| Formula | Space group | Theory | Saturation magnetization [T] | Electron spin polarisation at εF [%] |
|---|---|---|---|---|
| Sc3NbCo4 | I4/mmm, no. 139 | r2SCAN | 0.23 | 57 |
| Ta3V3Pt2 | Pmm2, no. 25 | r2SCAN | 0.053 | 17 |
| Sr5Pb3F | I4/mcm, no. 140 | r2SCAN | 0.033 | -47 |
| RuBe2 | P63/mmc | r2SCAN | 0.13 | 18 |
| Sc4AuGaC2 | P-6m2 | r2SCAN | 0.023 | 45 |
| ScCo4In | F-43m, no. 216 | r2SCAN | 0.90 | -60 |
| La5PdBi2 | Pnma, no. 62 | r²SCAN+rVV10 | 0.054 | 9 |
| Co8Ga | I4/mmm, no. 139 | r2SCAN | 1.63 | -52 |